Computed values

InGaAlN3 [P21] by DFT (r2SCAN) → length of lattice vector a 5.670 Å, length of lattice vector b 5.273 Å, c-axis length 5.675 Å, mass density 5.723 g/cm^3, average nearest-neighbor distance ⟨d_NN⟩ 1.943 Å, angle between the a and c axes of the conventional cell 119.9 degrees
Ni2Zn2SbAs [P4mm] by DFT-PBEsol → length of lattice vector a 3.561 Å, c-axis length 6.902 Å
delafossite LaCuO2 [R-3m, rhombohedral] by DFT-PBE → length of lattice vector a 3.866 Å, c-axis length 17.03 Å, mass density 5.298 g/cm^3, average nearest-neighbor distance ⟨d_NN⟩ 1.975 Å, closest atom–atom distance 1.815 Å; vs expt.: a = 3.833, c = 17.092 Å (delafossite)
ZrTiGe2O8 [Immm, orthorhombic] by DFT-PBEsol → length of lattice vector a 5.946 Å, length of lattice vector b 6.460 Å, c-axis length 6.576 Å
CrSn2, film, in (0001) orientation,, approximately 10 Å thick by DFT-PBEsol → length of lattice vector a 5.235 Å, length of lattice vector b 9.068 Å, average nearest-neighbor distance ⟨d_NN⟩ 2.787 Å, separation of the outermost nuclei along the surface normal 7.684 Å
TaWS4 [P-6m2, hexagonal], vanadium-for-Ta substitution, 1-in-4 doping, with +1% equibiaxial strain parallel to (0001) by PBE+D3(BJ) → length of lattice vector a 3.260 Å, c-axis length 11.95 Å, mean dopant-site bond length (CN = 6) 2.397 Å, relative change in volume per atom -0.486 %
TaMoCN [P3m1] by DFT-PBEsol → length of lattice vector a 2.904 Å, c-axis length 5.743 Å, mass density 11.99 g/cm^3, average nearest-neighbor distance ⟨d_NN⟩ 2.183 Å, closest atom–atom distance 2.166 Å
Ba2TiPbO6 [Fm-3m] by DFT-PBEsol → length of lattice vector a 8.241 Å